Simulation summary

orthorhombic GeTiO4 (space group Pmc21, orthorhombic); DFT-HSE06 (remark: doubtful: it relaxed to a cell whose proportions differ from the given one's by over 8%); calculated band gap 4.4 eV
GaAl2As2Sb (space group I-4m2); GW (G0W0 from PBEsol); calculated band gap 1.7 eV